Computed values

r2SCAN+rVV10 run on H/Si(110) surface, H-covered everywhere but the reaction site, reaction Si2H6(g) → Si2H5* + H* (dissociative adsorption; Si2H5 goes to the Ge atom and H to the Si atom) at two bonded surface atoms (bare Si and bare Ge), 1.25 nm² supercell finished: Si–Ge distance for the bond formed in the reaction, in the product = 2.40 Å, H–Si distance for the bond formed in the reaction, in the product = 1.50 Å
r2SCAN+rVV10 run on Cl-terminated Ge(001)-(2×1) except at the reaction site, reaction SiH3CH3(g) → SiH2CH3* + H* (dissociative adsorption) at the two atoms of one dimer (bare Ge and bare Ge), 2.56 nm² supercell finished: Si–Ge distance for the bond formed in the reaction, in the product = 2.40 Å, H–Ge distance for the bond formed in the reaction, in the product = 1.53 Å